Calculated properties

According to r²SCAN, Cu5Sn in C2/m has a mean Cu Bader volume of 12.3 Å3 and a mean Sn Bader volume of 17.3 Å3. At the r²SCAN level, Y2Ni3PtSi4 in No. 115 shows a DOS at the Fermi level of 0.40 per eV per atom.